First-principles data

compound, symmetry, case, theory, result
AlCu2Ag2, "Imm2, #44", under uniaxial strain of -1% in the [100] direction, DFT (r2SCAN), longest distance from Al to its first shell of neighbours 2.979 Å; mean transverse strain 0.464 %
WMoCo8Al2, P3m1, -, DFT (r2SCAN), density of states within about 0.4 eV of the Fermi level 0.941 states/eV per atom; spin polarisation near the Fermi level -41.14 %; largest spin moment on one atom 1.853 μB